Nd10S19 [P42/n] was studied in r2SCAN meta-GGA, where its K/G equals 1.83, its longitudinal speed of sound equals 5.22 km/s, its shear wave velocity equals 2.93 km/s, its mean sound velocity vm equals 3.26 km/s, its θ_Debye equals 344 K and its lower limit of lattice thermal conductivity equals 0.77 W m-1 K-1.